formula	space group	system	functional	result
Sn₃Ge₃STe₅	No. 8	-	r²SCAN	hole mass (harmonic mean over directions) 0.241 m_e
HfCo2NiSi5	P3m1	-1.6% uniaxial strain along [0001]	MACE-MPA-0 (machine-learned potential)	volume 14.1 Å³ per atom